hybrid DFT (HSE06) gives Be substituting for Zn in ZnTe (P6422) (1 in 12) a unit cell dimension a of 4.292 Å, a cell length c of 9.670 Å, an average distance from the impurity site to the 4 nearest atoms of 2.531 Å and a lattice volume change on a per-atom basis of -1.929 %.
vdW-DF gives a zirconium dopant on a lanthanum site (Zr_La) in Bi5HfLa3 (P6_3/mcm, hexagonal) (1 out of 12) (remark: doubtful) an average DOS within approximately ±0.4 eV of the Fermi level of 0.375 states/eV per atom.
PET-MAD-S 1.6 (machine-learned potential) predicts that PtSrRa2O6 (Fm-3m, cubic) (remark: without LO-TO splitting) has a highest phonon wavenumber at q = 0 (without LO–TO splitting) of 717 cm-1.
HISS gives the (10-10) surface plane of MnSc6As2 (P-62m, hexagonal) (6.2-Å-thick slab) (remark: doubtful: it includes the strain energy of another functional's geometry) a surface energy of 1.06 J/m².